Within WC, the (11-20) face of Pb2CGe (No. 160) (slab thickness = 4.0 Å) is found to have an IP of 4.35 eV.

Within HSE, HfFeB4 (Cmmm) is found to have a theoretical electronic band gap of 0.00 eV.

The (110) surface of AlNbO4 (C2/c) (8.6 Å film) was studied in LAK, where its IP equals 6.58 eV.

Ni4Au2CuAg2 (No. 12) was studied in HISS, where its theoretical electronic band gap equals 0.00 eV.

Y6SiSe3S2 (No. 12) was studied in r²SCAN, where its density of electronic states g(E) within roughly 0.4 eV on either side of the Fermi level equals 0.365 states/eV per atom.

Within WC, the (100) face of Ti2Pt3Zn (No. 12) (slab thickness = 8.2 Å) (remark: doubtful: it includes the strain energy of another functional's geometry) is found to have a surface energy σ of 2.03 J m-2.

A 2D sheet of Ge2O3 was studied in r²SCAN, where its electron affinity equals 1.93 eV.

Y2CoZn (P4/mmm) was studied in GGA-PBEsol, where its wavenumber of the lowest-lying optical phonon at the Brillouin zone centre (negative if imaginary) equals 95.29 1/cm.

Au3Zn (No. 166) was studied in GGA-PBEsol, where its formation enthalpy equals -0.09 eV per atom.

Within TASK, a 2D sheet of germanium monophosphide is found to have a theoretical largest eigenvalue gap in the neighborhood of the Fermi level of 1.837 eV and a theoretical electronic gap between occupied and empty levels of 1.837 eV.

Within v2-sregTM, layered LiRhO2 is found to have a theoretical largest eigenvalue gap in the neighborhood of the Fermi level of 1.746 eV and a theoretical electronic gap between occupied and empty levels of 1.746 eV.

As substituting for Si in FeSi (Pm-3m) (1 in 16) was studied in PET-MAD-S 1.6 (machine-learned potential), where its substitution energy E_sub equals 2.23 eV.